Formula  Symmetry  Functional  Result
Fe₆IrPt  P4/mmm  r2SCAN  interband ε2 at 3 eV 15; interband ε2 at 5 eV 6.9
Fe2Ni2Ga  R-3m  r2SCAN  interband ε2 at 0.5 eV 57; interband ε2 at 0.75 eV 27; interband ε2 at 1 eV 18; interband ε2 at 1.25 eV 14; interband ε2 at 1.5 eV 13; interband ε2 at 2 eV 17
Ti₃V₂B₆  Cmmm  r2SCAN  interband ε2 at 0.5 eV 27; interband ε2 at 0.75 eV 25; interband ε2 at 1 eV 27; interband ε2 at 1.25 eV 22; interband ε2 at 1.5 eV 21; interband ε2 at 2 eV 20
CrNi2Ir  I-4m2  r2SCAN  interband ε2 at 0.5 eV 86; interband ε2 at 0.75 eV 107; interband ε2 at 1 eV 85; interband ε2 at 1.25 eV 57; interband ε2 at 1.5 eV 41; interband ε2 at 2 eV 30
La₄AgGa₁₂  Im-3m  r2SCAN  interband ε2 at 3 eV 12; interband ε2 at 5 eV 7.4
Sc₆FeSn₂  P-62m  r2SCAN  interband ε2 at 3 eV 9.8; interband ε2 at 5 eV 6.7
YHfNi₂As₂  P6₃/mmc  r2SCAN  interband ε2 at 3 eV 12; interband ε2 at 5 eV 11
ZnAl₃  R-3m  r2SCAN  interband ε2 at 3 eV 7.8; interband ε2 at 5 eV 1.6